| formula | space group | theory | remark | result |
|---|---|---|---|---|
| NaLiBa2Br6 | P21/c | r2SCAN+rVV10 | - | average volume per atom 30.0 Å3/atom |
| HfNiSb | P-6m2 | r2SCAN | - | R(450 nm) 47 %; R(550 nm) 48 %; R(633 nm) 43 %; R(650 nm) 43 % |
| LaMg$_5$ | Cmmm | r2SCAN | - | Im ε$_{inter}$ at ħω = 0.5 eV 51; Im ε$_{inter}$ at ħω = 0.75 eV 51; Im ε$_{inter}$ at ħω = 1 eV 47; Im ε$_{inter}$ at ħω = 1.25 eV 34; Im ε$_{inter}$ at ħω = 1.5 eV 28; Im ε$_{inter}$ at ħω = 2 eV 21 |
| Ag$_4$BiSb$_3$Sr$_2$ | P$\bar{4}$m2 | r2SCAN+rVV10 | metallic, and in good metals electrons carry most of the heat | K/G 3.06; longitudinal sound velocity v$_L$ 3.38 km/s; sound velocity v$_T$ (shear mode) 1.62 km/s; mean acoustic wave velocity 1.82 km/s; T$_{Debye}$ 182 K; minimal lattice thermal conductivity (k$_{min}$) 0.42 W/m-K |
| Ca2Pt2InGe3 | Cm | r2SCAN | - | enthalpy of formation -0.73 eV per atom |
| KSe$_2$V | R$\bar{3}$m | HSE06 | - | calculated lowest direct bandgap 1.74 eV |
| Ge$_2$O$_6$V | P2$_1$/c | r2SCAN+U shifted to the HSE06 gap | - | calculated energy difference ΔE (absorption onset minus band gap) 0.14 eV; direct optical absorption onset E$_{onset}$ at 10 μm⁻¹ 4.68 eV; α at 589 nm (direct transitions only) 0.00 per μm; limiting efficiency of a 0.5-micrometre-thick solar cell based on the direct absorption spectrum 6.5 % |
| AuGe$_3$La$_2$Pt$_4$ | P$\bar{4}$m2 | r2SCAN | - | R(450 nm) 44 %; R(550 nm) 45 %; R(633 nm) 47 %; R(650 nm) 51 % |
| AlHfRh$_4$Zn$_2$ | P4/mmm | r2SCAN | - | hafnium 5d occupation number per atom 3.0; normalized first moment of the occupied Hf 5d projected density of states about E$_F$ -3.21 eV; rhodium 4d occupation number per atom 8.5; normalized first moment of the occupied Rh 4d projected density of states about E$_F$ -2.62 eV; zinc 3d occupation number per atom 10; normalized first moment of the occupied Zn 3d projected density of states about E$_F$ -7.10 eV |
| Cs$_2$O$_5$Te$_2$ | Pbca | r2SCAN | - | enthalpy of formation -1.46 eV per atom |
| N$_2$SbTe$_2$ | C2/m | r2SCAN+rVV10 | - | elastic tensor component C$_{11}$ 45.7 GPa; elastic tensor component C$_{12}$ 22.0 GPa; elastic tensor component C$_{13}$ 3.5 GPa; elastic tensor component C$_{22}$ 44.1 GPa; elastic tensor component C$_{23}$ 3.6 GPa; elastic tensor component C$_{33}$ 11.0 GPa |
| Cr$_3$Si$_4$ | I4/mmm | r2SCAN | - | enthalpy of formation -0.19 eV per atom |
| InLa$_2$Zn$_2$ | Cmmm | r2SCAN | - | density of states at the Fermi energy 0.89 per eV per atom |
| Yb(SeO3)F | P21/c | r2SCAN | - | ytterbium 5d occupation number per atom 1.1; occupied Yb 5d band center relative to the valence band maximum -3.84 eV; ytterbium 4f occupation number per atom 13; occupied Yb 4f band center relative to the valence band maximum -1.62 eV; selenium 4p occupation number per atom 2.1; occupied Se 4p band center relative to the valence band maximum -4.84 eV |
| CuO$_8$S$_2$Zn | C2/m | HSE06 | - | magnitude of the largest Cu magnetic moment within atomic spheres 0.80 μB |
| Cu$_3$Pd$_3$Sc$_2$ | Pmmm | r2SCAN | - | Im ε$_{inter}$ at ħω = 3 eV 16; Im ε$_{inter}$ at ħω = 5 eV 6.9 |
| Ca$_2$H$_3$I | P$\bar{3}$m1 | r2SCAN with spin–orbit coupling | - | valence-band spin splitting 0.00 meV; spin-splitting coefficient α$_{VB}$ 0.00 eV Å; conduction-band spin splitting 0.00 meV; linear spin-splitting coefficient of the conduction band 0.00 eV Å |
| Ca$_2$PdSrY | P4/mmm | r2SCAN | - | enthalpy of formation -0.27 eV per atom |
| C$_{15}$H$_{11}$BrO$_2$S | P$\bar{1}$ | r2SCAN with spin–orbit coupling | - | valence-band spin splitting 0.00 meV; spin-splitting coefficient α$_{VB}$ 0.00 eV Å; conduction-band spin splitting 0.00 meV; linear spin-splitting coefficient of the conduction band 0.00 eV Å |
| Fe$_2$Ni$_9$Sb | P4/mmm | r2SCAN | - | iron 3d occupation number per atom 6.5; normalized first moment of the occupied Fe 3d projected density of states about E$_F$ -3.86 eV; nickel 3d occupation number per atom 8.9; normalized first moment of the occupied Ni 3d projected density of states about E$_F$ -2.34 eV; antimony 5s occupation number per atom 1.6; normalized first moment of the occupied Sb 5s projected density of states about E$_F$ -11.06 eV |
| Ag$_2$Th | P6/mmm | r2SCAN | - | Im ε$_{inter}$ at ħω = 0.5 eV 59; Im ε$_{inter}$ at ħω = 0.75 eV 51; Im ε$_{inter}$ at ħω = 1 eV 50; Im ε$_{inter}$ at ħω = 1.25 eV 47; Im ε$_{inter}$ at ħω = 1.5 eV 41; Im ε$_{inter}$ at ħω = 2 eV 16 |
| LiTlMoO4 | Cm | r2SCAN | - | electric field gradient (EFG) V$_{zz}$ at molybdenum nuclei 1.46 ×10²¹ V/m²; electric field gradient asymmetry η at the molybdenum nucleus 0.67; absolute value of eQV_zz/h at the molybdenum nucleus 0.777 MHz; highest-frequency Mo NQR line 0.217 MHz |
| Sc2In3Al | Cmmm | r2SCAN | - | bulk modulus 72 GPa |
| Nb$_4$RuV | P4/mmm | r2SCAN | - | ρλ along the worst axis 15.6 ×10⁻¹⁶ Ω m² |